Calculated properties

[PBE0-D3(BJ)/SMD//B3LYP-D4] aqueous cleavage of the Ge-O bond of GeH(GeH3)2-OH (a cluster model of germanium) by F⁻, 3 further explicit waters, etchant at 1 mol/L, associative path (remark: this method missed its lab check; no saddle was found, so a constrained structure stands in for it): free energy of the Ge–F bond-forming transition state TS1 relative to the isolated reactants at 25 °C = 65.2 kJ/mol, TS3 free energy vs. free reactants (Ge-O bond rupture, 25 °C) = 85.8 kJ/mol
[r2SCAN + Boltzmann transport] IrAl(110) substrate with the CsCl-type structure and a thin melt-quenched Si₃N₄ coating, layer of 47 atoms per nm², mean of 2 samples, 101 Å² surface cell (remark: this method missed its lab check on pure metals; a learned potential made the layer; a wider cell would probably scatter more): degree of diffuse electron scattering, 1 - p (0 when purely specular) = 0.467, (ρ_film − ρ0)·t/2 for a thick film with two identical surfaces, averaged over current directions = 20.29 μΩ cm nm, excess resistivity × film thickness per surface, thick-film limit, for current flow along [001] = 14.40 μΩ cm nm, excess resistivity × film thickness per surface, thick-film limit, for current flow along [11̄0] = 25.98 μΩ cm nm
[DFT-r2SCAN] C-type Y₂O₃, V_O, in its lowest form at each charge (remark: not checked against measurements): P_min (q = 0), lowest principal value of the elastic dipole tensor Pij (P > 0 for expansion) = 0.6 eV, intermediate eigenvalue of the elastic dipole tensor in charge state 0 (positive for lattice expansion) = 1.6 eV, largest eigenvalue of the defect force-dipole tensor at charge 0 (positive when the defect expands the lattice) = 1.9 eV
[r2SCAN on r2SCAN+rVV10 geometries] amorphous sp²-bonded BN, reaction B-N + H2 → B-H + H-N of one molecule with one B-N bond, at one 1.44 Å bond picked as typical, with the attacked B bonded to 3 N, and the leaving N to 3 B at angles of 110° and 119° to the bond (remark: not checked against measurements; the glass is a bond-switching model): energy of the unreacted molecule adjacent to the bond vs. the isolated molecule and guest-free glass = 0.05 eV
[PBE0-D3(BJ)//ωB97X-D3(BJ)] gas-phase dissociative ionization e⁻ + SiH2(OEt) → SiH(OEt)⁺ + H + 2 e⁻ (remark: not checked against measurements): thermochemical onset at 0 K = 10.54 eV
[LC-ωPBE-D3(BJ)/SMD//B3LYP-D4] aqueous cleavage of the Si-O bond of Si(CH3)(OCH3)(CH2OC(O)(C(CH3)(=CH2)))-OCH3 by acid hydrolysis with H3O⁺, 3 further explicit waters, etchant at 1 mol/L, associative path (remark: this method missed its lab check; probably too high, as the hydronium must stay beside the bond): Gibbs energy of activation at 25 °C taken as the largest increase from the reactants or any preceding minimum = 69.1 kJ/mol, log10 of the Eyring rate constant per bond (s⁻¹) at 25 °C and 1 M etchant = 0.7
[r2SCAN-D4//PBE0-D3(BJ)] gas-phase reaction Pt(MeCp)(CH3)3 → Pt(MeCp)(CH3) + C2H6 (remark: the same calculation in ωB97M-V missed its lab check on main-group barriers): activation enthalpy ΔH‡ at 298 K, one step = 196.3 kJ/mol
[DFT-r2SCAN] amorphous In-Zn oxide (In:Zn = 1:2), Zn atom (bonded to 4 O; 2.40 Å from the defect) at interstitial H (charge -1; as a hydroxyl; nearest metals Zn at 2.4 Å, In at 2.4 Å, In at 2.8 Å, Zn at 3.0 Å and In at 3.0 Å) (remark: such values missed their lab check; a learned potential made the glass; it may ionize in a larger cell; metals trap two of the electrons, and in HSE06 such forms are almost never as stable as charge +1): ⁶⁷Zn quadrupolar coupling constant C_Q = -18.3 MHz, quadrupole asymmetry parameter η = 0.54
[DFT-r2SCAN] a-In–Ga–Zn–O with cation ratio In:Ga:Zn = 1:3:2, O atom (bonded to 2 Ga and 2 Zn; 3.24 Å from the defect) at interstitial H (charge -1; as H on metal; nearest metals Zn at 1.9 Å, In at 1.9 Å, Ga at 2.6 Å, In at 2.8 Å and Zn at 2.8 Å) (remark: such values missed their lab check; a learned potential made the glass; usually not the lowest form at this charge; includes a lasting rearrangement of the glass): ¹⁷O quadrupolar coupling constant C_Q = 2.88 MHz, quadrupole asymmetry parameter η = 0.82
[DFT-HSE06] amorphous Hf₀.₅Zr₀.₅O₂ on an amorphous SiO₂ substrate, Zr atom (bonded to 8 O at 2.05 to 2.48 Å; 2.1 Å into the amorphous Hf0.5Zr0.5O2 from the interface) in a stack (remark: one small model of the interface): Zr IAO charge (ground state) = 1.62 e
[optB88-vdW//rev-vdW-DF2] reaction WHCl₄* + H* → WCl₄* + H₂* on the W(110) surface (remark: this method puts whole depositions too far uphill): energy change of the surface reaction, each species adsorbed on its own = 0.73 eV
[r2SCAN+rVV10] amorphous HfO2 with 6.7 OH per nm², reaction O-H* + HfCl4 → O-HfCl3* + HCl at a full inhibitor layer of pyrrole (bound by pyrrole + OH* → C4H4N* + H2O; 3.3 per nm²), less one molecule per cell,, 1.19 nm² cell (remark: one patch of a glass that a learned potential made): net Bader charge of the reacting O atom at the TS = -1.27 e, net Bader charge of the reacting H atom at the TS = 0.42 e, net Bader charge of the reacting Hf atom at the TS = 2.52 e, net Bader charge of the reacting Cl atom at the TS = -0.45 e
[PBE0-D3(BJ)//ωB97X-D3(BJ)] gaseous MoCl5(NHMe2)⁺, singlet, cation of: pentachloro(dimethylamine)molybdenum (remark: a ground state's spin is unsure): singlet–triplet splitting ΔEST (triplet minus singlet, no ZPE) = 0.22 eV
[DFT-r2SCAN] polar orthorhombic (Pca21) ZrO2 with Lu on 6.25% of the cation sites and compensating vacancies on 1.56% of the O sites, (001) film at +2% biaxial strain, one quasi-random Zr30Lu2O63 cell, single domain, axis 1 the long one and 3 along the polarization as counted from fluorite (remark: not checked against measurements): piezoelectric charge constant d33,f of a clamped film, perpendicular to the film plane = -5.55 pm/V
[ωB97X-D3(BJ)] gaseous MoCpMe, name: (cyclopentadienyl)(methyl)molybdenum: zero-point vibrational energy = 3.195 eV
[scalar-relativistic Hartree-Fock] pair of neutral Ne and Zn atoms in vacuum, lowest electronic state found, spin-unrestricted (remark: unlike r2SCAN's): number of spin-up minus spin-down electrons with the atoms 0.9 Å apart = 2